Computed values

Formula  Case  Functional  Remark  d_TS(C-H), breaking bond [angstrom]  Modulus of the imaginary harmonic frequency of the transition structure on a rigid slab [cm⁻¹]  net Bader charge of the adsorbate at the transition state [e]  ZPE(TS) − ZPE(reactant state) [eV]
the reaction (CH3)2NNH2* → CH3N(CH2)NH2* + H* on Rh(111) precovered with 1.9 (MeCp) per nm²  1.57 nm² cell  rev-vdW-DF2  -  1.55  916  0.12  -0.16
reaction Ru(CH2CHCH2)2(cod)* → Ru(CH2CHCH2)(CH2CCH2)(cod)* + H* on Ru(0001) precovered with 7.5 CO per nm²  1.59 nm² cell, cod: 1,5-cyclooctadiene  rev-vdW-DF2  -  1.64  876  0.28  -0.15
elementary step Mo(N(CH3)2)4* → Mo(CH3NCH2)(N(CH3)2)3* + H* on the O-covered Mo(321) surface (10.8 O atoms nm⁻²)  lateral cell area: 1.67 nm²  rev-vdW-DF2  the layer rearranges into a higher form than its reference, and a lower one may exist  1.49  947  -0.11  -0.17